Computed values

rev-vdW-DF2 run on bare Mo(110) substrate, ordered monolayer of the phosphonic acid C12H24F3O3P (R-PO(OH)2 → RPO3H* + ½ H2, R = 12,12,12-trifluorododecyl), 3.58 molecules per nm², 1 per cell (remark: this kind of calculation missed its lab check; such tilts were far too large) finished: chain tilt angle from the surface normal = 50 degrees
rev-vdW-DF2 run on bare Cu(111), ordered monolayer of the phosphonic acid C8H19O3P (R-PO(OH)2 → RPO3H* + ½ H2, R = octyl), 4.55 molecules per nm², 1 per cell (remark: this kind of calculation missed its lab check; such tilts were far too large) finished: chain tilt angle from the surface normal = 22 degrees
rev-vdW-DF2 run on bare W(110), ordered monolayer of the alkyne C20H38 (R-C≡CH → RCC* + ½ H2, R = octadecyl), 4.72 molecules per nm², 1 per cell (remark: this kind of calculation missed its lab check; such tilts were far too large) finished: chain tilt angle from the surface normal = 34 degrees
rev-vdW-DF2 run on bare anatase TiO2(101), ordered monolayer of the amine C18H39N (R-NH2 → RNH2*, R = octadecyl), 2.58 molecules per nm², 1 per cell (remark: this kind of calculation missed its lab check; such tilts were far too large) finished: chain tilt angle from the surface normal = 64 degrees